First-principles data

ordered InSe0.5S0.5 in P-6m2, No. 187; LDA (remark: doubtful: the gap is so narrow that the bands may be inverted); directional harmonic mean hole mass ⟨1/mh*⟩⁻¹: 0.105 mₑ
ordered W0.5Mo0.5O3 in P2_1, No. 4, +3% uniaxial strain along [100], other dimensions held; PBE (remark: doubtful); directional harmonic mean hole mass ⟨1/mh*⟩⁻¹: 1.716 mₑ